Computed values

When a Si dangling bond (backed by two Si and one O) with added SH near the interface of HfO2/SiO2 on Si(001) (0.5 Å into the Si from interface 4, the lower (001) face of Si against SiO2) is calculated with HISS (remark: one site in one model; the site was built around H, so may be tight; a lower structure may be missing; its depth differs with its charge; not checked against measurements), the SH binding energy (positive = bound) vs. the free radical, charge state 0 before and after is 3.49 eV, the Eb(SH) relative to the isolated SH radical, Eb > 0 if bound, EF = EV of Si is 3.13 eV, the energy released on binding a free SH radical, Fermi level at the middle of the Si band gap is 3.49 eV and the Eb relative to an isolated SH radical (positive if bound), EF at the conduction-band minimum of Si is 3.49 eV.